Calculated properties

formula	symmetry	method	result
cubic NiSe$_2$	-	DFT-r2SCAN	shear modulus G 55 GPa; Young's modulus 133 GPa
GaZr$_2$N	P6$_3$/mmc	DFT-PBE	compression modulus 145 GPa